First-principles data

## cubic In4SbP3 [#215]
HSE06 results
theoretical minimum direct band gap: 0.67 eV
theoretical band-gap energy (incl. SOC): 0.56 eV

## monoclinic indium fluoride (In2F3) [#12]
HSE06 results
theoretical minimum direct band gap: 2.68 eV
theoretical band-gap energy (incl. SOC): 1.72 eV

## cubic gallium aluminum arsenide (GaAl3As4) [#215]
HSE06 results
theoretical minimum direct band gap: 2.07 eV
ρ: 4.08 g/cm3
decomposition energy (negative if stable): 3 meV per atom
measured: Ga0.25Al0.75As (alloy, F-43m): smallest direct gap = 2.42 eV (300 K, Schottky barrier photoresponse)

## tetragonal copper magnesium aluminum telluride (CuMg2AlTe4) [#121]
HSE06 results
theoretical minimum direct band gap: 2.50 eV
theoretical band-gap energy (incl. SOC): 2.28 eV

## tetragonal Ru-Al compound RuAl3 [#136]
HSE06 results
theoretical minimum direct band gap: 1.23 eV

## Ruddlesden-Popper K3Mn2F7
HSE06 results
theoretical minimum direct band gap: 4.98 eV
ρ: 3.13 g/cm3
decomposition energy (negative if stable): -1 meV per atom

## rhombohedral Ba2TeI2 [#166]
HSE06+D3 results
theoretical minimum direct band gap: 3.70 eV
ρ: 4.78 g/cm3
decomposition energy (negative if stable): 80 meV per atom

## tetragonal Sr4BiNTe [#129]
HSE06 results
theoretical minimum direct band gap: 1.49 eV

## cryolite-type sodium hexafluorogallate
HSE06 results
theoretical minimum direct band gap: 8.66 eV

## monoclinic lead titanium oxide (Pb3TiO5) [#4]
HSEsol results
theoretical minimum direct band gap: 3.71 eV
theoretical band-gap energy (incl. SOC): 3.28 eV
ρ: 7.87 g/cm3
decomposition energy (negative if stable): 41 meV per atom

## schafarzikite-type zinc antimonite
HSE06 results
theoretical minimum direct band gap: 3.66 eV

## orthorhombic lanthanum zinc oxide (La2ZnO4) [#62]
HSE06 results
theoretical minimum direct band gap: 4.40 eV

## monoclinic Cu2HgGeTe3S [#8]
HSE06 results
theoretical minimum direct band gap: 0.50 eV

## Y2Ge2O7 [P41212]
r²SCAN results
theoretical minimum direct band gap: 4.60 eV

## triclinic Na4SiO4 (sodium orthosilicate) [#2]
HSE06 results
theoretical minimum direct band gap: 5.07 eV
ρ: 2.66 g/cm3
decomposition energy (negative if stable): -69 meV per atom
measured: density = 2.5 g/cm³

## tetragonal gadolinium vanadium oxide (GdV2O4) [#141]
HSE06 results
theoretical minimum direct band gap: 1.49 eV
ρ: 6.70 g/cm3
decomposition energy (negative if stable): 64 meV per atom